According to r2SCAN, an added oxygen atom in amorphous Ni50Ta50 (one cell, ground-state site, nearby Ta at 2.05, 2.06, 2.06 and 2.07 Å) (remark: a learned potential made the glass) has a ν_min of the three O modes (host fixed) of 415 cm-1, a rigid-host ν_vib(O) for the middle of the three modes of 457 cm-1 and a vibrational frequency ν_max of O (highest of 3 modes, fixed host) of 517 cm-1.